Simulation summary

Compound  Space group  System  Theory  Remark  Result
monoclinic GaInO4Zn  P2/m, No. 10  interstitial F, Ga and Zn ordered in rows, charge +2, spin 3/2, about Cs symmetry, nucleus: In with 6 O at 2.14 to 2.25 Å, 7.38 Å from the atom with the most spin, mean of 2 alike  DD-PBE0 on HSE06 geometries  the sign means little, as η is near 1  quadrupole coupling eQVzz/h of ¹¹⁵In 145 MHz
c-In2O3  -  defect pair of a Sn substitutional on In and the O self-interstitial, charge 0, spin 1/2, on the In site with 6 O at a mean 2.19 Å, about C1 symmetry, nucleus: In with 6 O at 2.11 to 2.22 Å, 2.11 Å from the atom with the most spin  HSE06  this charge is never the stable one  quadrupole coupling eQVzz/h of ¹¹⁵In 193 MHz; field-gradient asymmetry η 0.28; net spin on the atom (in its Voronoi cell) -0.007 electrons; net s spin on the atom (in its PAW sphere) -0.003 electrons; net p spin on the atom (in its PAW sphere) -0.005 electrons